Calculated properties

TiCr<sub>5</sub> (space group C2/m, No. 12), (010) biaxial strain, ε<sub>∥</sub> = -2.4%, ε<sub>⊥</sub> = 0
functional: MACE-MPA-0 (machine-learned potential)
lowest q = 0 optical phonon frequency ν<sub>opt</sub> (minus sign if imaginary): 185.4 cm^-1

CdAg<sub>2</sub>TiS<sub>4</sub> (space group I-4, No. 82)
functional: r²SCAN
hole conductivity effective mass (directional harmonic mean): 0.972 m_e

KRhF<sub>6</sub> (space group R-3, No. 148), under 15 GPa pressure
functional: r²SCAN
calculated energy band gap: 0.00 eV

Rb<sub>2</sub>Mg<sub>3</sub>GeP<sub>4</sub> (space group C222, No. 21)
functional: rSCAN
remark: doubtful: it includes the strain energy of another functional's geometry
ΔH<sub>f</sub>: -0.65 eV/atom

MgZnO2 (space group P4/mmm)
functional: PET-OMat-S (machine-learned potential)
mean atomic volume: 9.9 Å³/atom

HfZr<sub>2</sub>S<sub>2</sub>Se<sub>4</sub> (space group P3m1, No. 156), (0001)-plane biaxial strain: -0.75%
functional: rVV10
lowest q = 0 optical phonon frequency ν<sub>opt</sub> (minus sign if imaginary): 20.40 cm^-1

KSrSb (space group F-43m)
functional: r²SCAN
mean atomic volume: 42.9 Å³/atom

Cs<sub>3</sub>Rb<sub>3</sub>Cl<sub>2</sub>Br<sub>4</sub> (space group C2, No. 5)
functional: r2SCAN+D3(BJ)
remark: doubtful
hole conductivity effective mass (directional harmonic mean): 1.925 m_e

SbInO3 (space group Pnma)
functional: PBEsol
hole conductivity effective mass (directional harmonic mean): 1.735 m_e
isotropic shear modulus μ (Hill approximation): 55.14 GPa
Hill-averaged Young's modulus: 144.1 GPa
highest Gamma-point phonon wavenumber of the calculated cell: 574.4 cm^-1
isotropic Poisson ratio (VRH): 0.307
polycrystalline longitudinal sound velocity: 5.279 km/s

Mg<sub>2</sub>PtCu (space group P4/mmm, No. 123)
functional: RPA@r2SCAN
ΔH<sub>f</sub>: -0.48 eV/atom

HfNbTi<sub>2</sub>C<sub>4</sub> (space group P2/m, No. 10)
functional: PET-OMat-S (machine-learned potential)
mean atomic volume: 11.1 Å³/atom

Ti<sub>2</sub>NbZn (space group I4/mmm, No. 139)
functional: PBEsol
bulk modulus K: 136 GPa

Rb3AlGa2O6 (space group C2/m)
functional: r²SCAN
ε(0): 12.3

CsRbTe (space group F-43m, No. 216)
functional: HSE06
calculated energy band gap: 2.58 eV

Pd2AgSn (space group P4/mmm)
functional: r²SCAN
mean atomic volume: 16.9 Å³/atom

ZrW<sub>2</sub>S<sub>5</sub>Se (space group Cm, No. 8), under 6 GPa pressure
functional: LDA
mean atomic volume: 17.0 Å³/atom

Zn<sub>2</sub>Ga<sub>2</sub>Sn (space group P-3m1, No. 164)
functional: LDA
N(E) within ~0.2 eV of E<sub>F</sub>: 0.407 states/eV per atom

ZnRh<sub>2</sub>NiC (space group P4/mmm, No. 123)
functional: SCAN+rVV10
N(E) within ~0.2 eV of E<sub>F</sub>: 0.233 states/eV per atom

Na2YInI6 (space group R3)
functional: r2SCAN+rVV10+SOC
mean atomic volume: 39.9 Å³/atom

PbCd<sub>2</sub>Se<sub>3</sub> (space group P3m1, No. 156)
functional: PBEsol
remark: doubtful
mean high-frequency relative permittivity: 8.043
direction-averaged n(0): 2.836

Zn<sub>5</sub>SSe<sub>2</sub>Te<sub>2</sub> (space group I4mm, No. 107)
functional: r²SCAN
ΔH<sub>f</sub>: -0.45 eV/atom

Ta<sub>3</sub>MoAsP<sub>3</sub> (space group Amm2, No. 38)
functional: r²SCAN
ΔH<sub>f</sub>: -0.83 eV/atom

perovskite SrFeO<sub>3</sub>
functional: PET-OMat-S (machine-learned potential)
lowest q = 0 optical phonon frequency ν<sub>opt</sub> (minus sign if imaginary): 147.9 cm^-1

LiSr2NSe (space group P4/mmm)
functional: LDA
ΔH<sub>f</sub>: -1.47 eV/atom